With HSE06, we obtain for TaTi3Mo4 in Pmmm a mean density of states in a window of roughly ±0.2 eV centred on E_F of 1.207 states/eV per atom.